Calculated properties

compound, symmetry, case, method, remark, result, measured
FePt4Zn, P4/mmm, -1.5% biaxial strain in the (001) plane, LDA, doubtful, magnetocrystalline anisotropy (positive for an easy axis) 0.735 meV/atom; magnetocrystalline anisotropy per volume (positive for an easy axis) 8.652 MJ/m³; energy relative to the unstrained cell 6.795 meV/atom, -
Au₃Mn₂, I4/mmm, "+3% biaxial strain in the (001) plane, other dimensions held", GGA-PBEsol, doubtful, magnetocrystalline anisotropy (positive for an easy axis) -0.007 meV/atom; magnetocrystalline anisotropy per volume (positive for an easy axis) -0.064 MJ/m³, -
YCrPt6, P4/mmm, -, GGA-PBEsol, doubtful, magnetocrystalline anisotropy (positive for an easy axis) 0.133 meV/atom; magnetocrystalline anisotropy per volume (positive for an easy axis) 1.363 MJ/m³, -
FePdPt₂, Pmmm, -, GGA-PBEsol, doubtful, magnetocrystalline anisotropy (positive for an easy axis) -0.352 meV/atom; magnetocrystalline anisotropy per volume (positive for an easy axis) -3.994 MJ/m³, -
FePtAgCu, I-4m2, -, GGA-PBEsol, doubtful, magnetocrystalline anisotropy (positive for an easy axis) -0.065 meV/atom, -
Fe₃InSn₂, P6/mmm, -, WC, not the ground state; doubtful, magnetocrystalline anisotropy (positive for an easy axis) 0.081 meV/atom; magnetocrystalline anisotropy per volume (positive for an easy axis) 0.754 MJ/m³, -
Al₂Co₅Ni, I4/mmm, on the lattice of Fe2Co5Ni, LDA, doubtful, magnetocrystalline anisotropy (positive for an easy axis) 0.022 meV/atom; magnetocrystalline anisotropy per volume (positive for an easy axis) 0.354 MJ/m³; orbital moment of the most magnetic element 0.032 μB, -
CoPt5, P4/mmm, -, LDA, doubtful, magnetocrystalline anisotropy (positive for an easy axis) 0.160 meV/atom; magnetocrystalline anisotropy per volume (positive for an easy axis) 1.789 MJ/m³, -
TiMnCoPt, Pmmm, -, LDA, doubtful, magnetocrystalline anisotropy (positive for an easy axis) 0.292 meV/atom; magnetocrystalline anisotropy per volume (positive for an easy axis) 3.788 MJ/m³; orbital moment of the most magnetic element 0.072 μB, -
Au₂Cr, I4/mmm, -, GGA-PBEsol, doubtful, magnetocrystalline anisotropy (positive for an easy axis) 0.093 meV/atom, -
CoNi₄, I4/mmm, on the lattice of RhNi4, LDA, doubtful, magnetocrystalline anisotropy (positive for an easy axis) 0.006 meV/atom; magnetocrystalline anisotropy per volume (positive for an easy axis) 0.091 MJ/m³, "unstrained Co0.2Ni0.8 (alloy, Fm-3m): magnetic anisotropy constant = -0.0004 MJ/m³ (293 K, K1; composition in %)"
Cu₆MnTa, P4/mmm, -, GGA-PBEsol, doubtful, magnetocrystalline anisotropy (positive for an easy axis) 0.010 meV/atom; magnetocrystalline anisotropy per volume (positive for an easy axis) 0.133 MJ/m³, -